First-principles data

When WPbSrO$_{6}$ in P312 is calculated with PBEsol, the formation energy from the elements is -2.0 eV atom⁻¹. We ran HSE06 on SnPd$_{2}$Mg$_{2}$ in Immm and found that its formation energy from the elements is -0.7 eV atom⁻¹. When InZrTi in I4mm is calculated with r²SCAN+SOC, the formation energy from the elements is -0.2 eV atom⁻¹. When In$_{7}$NP$_{6}$ in R3m is calculated with MS-B86bl (remark: doubtful: it includes the strain energy of another functional's geometry), the formation energy from the elements is -0.1 eV atom⁻¹. When CdSbSe3 in R-3 is calculated with mBEEF (remark: doubtful: it includes the strain energy of another functional's geometry), the formation energy from the elements is -0.2 eV atom⁻¹. We ran BEEF-vdW on VLiSe$_{3}$ in Cm and found that its formation energy from the elements is -0.7 eV atom⁻¹. We ran PBEsol on Ni3CuPt2 in C2/m and found that its formation energy from the elements is 0.0 eV atom⁻¹. We ran PBEsol on Pt$_{3}$Rh in P4/mmm and found that its formation energy from the elements is 0.0 eV atom⁻¹. When BaSnN2 in I-42d is calculated with mBEEF (remark: doubtful: it includes the strain energy of another functional's geometry), the formation energy from the elements is -0.4 eV atom⁻¹. When Al$_{2}$YSi$_{2}$ in C2/m is calculated with HSE06 (remark: doubtful: it includes the strain energy of another functional's geometry), the formation energy from the elements is -0.3 eV atom⁻¹. We ran PBEsol on Al$_{3}$CoLa$_{3}$Si$_{2}$ in P$\bar{6}$2m and found that its formation energy from the elements is -0.6 eV atom⁻¹. We ran SOGGA on PtRhRuMo in Pmmm and found that its formation energy from the elements is -0.2 eV atom⁻¹. When CdCu$_{2}$Sr$_{2}$O$_{2}$Se$_{2}$ in I4/mmm is calculated with r²SCAN+rVV10, the formation energy from the elements is -1.5 eV atom⁻¹. When Al$_{2}$S$_{2}$Te in I4$_{1}$md is calculated with PBEsol, the formation energy from the elements is -0.9 eV atom⁻¹. When GaTl$_{2}$La$_{3}$ in P$\bar{3}$m1 is calculated with PBEsol, the formation energy from the elements is -0.5 eV atom⁻¹. We ran LDA on RhBaO$_{2}$ in Cmcm (remark: doubtful: it includes the strain energy of another functional's geometry) and found that its formation energy from the elements is -2.0 eV atom⁻¹.